Cu(W) Σ11 (332)/[1-10] symmetric tilt grain boundary, fcc Cu host with W at the boundary, substituting for Cu 1.1 Å from the boundary plane, one solute atom per 1.20 nm² by r2SCAN (remark: this method missed its lab check) => E_seg relative to a substitutional site in bulk Cu (negative if bound) -0.06 eV
Pmc21 MgZnO2 doped with 1.3×10^21 cm^-3 W on Zn sites (6.25% substitution), ordered alloy, periodic array of neutral dopants, at the undoped r2SCAN lattice, site symmetry 1, no spin-orbit coupling by TASK on r2SCAN geometries (remark: not checked against measurements; another form is close in energy, and other methods may prefer it; one dopant per cell can't show mixed charge states) => number of free charge carriers in the host bands per impurity atom 0.00
amorphous InGaZnO4 of low density (4.75 g/cm³), Zn atom (bonded to 4 O; 2.86 Å from the defect) at an O vacancy holding two H (charge 0; as two H on metals; the missing O was bonded to 1 In and 3 Zn; nearest metals Zn at 1.8 Å, In at 1.9 Å, Zn at 2.0 Å, Zn at 3.2 Å and Zn at 3.2 Å) by LAK on r2SCAN geometries (remark: such values missed their lab check; a learned potential made the glass; includes a lasting rearrangement of the glass; the sign means little, as η is near 1) => C_Q(⁶⁷Zn) -22.3 MHz
Al2O3 on the As-terminated In0.5Ga0.5As(001) surface, As atom (bonded to 1 Ga at 2.42 Å, 1 Al at 2.57 Å and 1 In at 2.69 Å; 4.2 Å from the defect's centre; 0.6 Å into the In0.5Ga0.5As from the interface) at an As dangling bond (backed by one As, one Ga and one In) with O in place of the As (charge -2; 1.6 Å into the In0.5Ga0.5As from the interface) in a stack by HSE06 ΔSCF (remark: atoms' shifts narrowly missed their lab check; one small model of the interface; the alloy is an ordered stand-in; includes a wider rearrangement of the stack) => ΔBE (As 3d, same atom, with defect minus without) -1.16 eV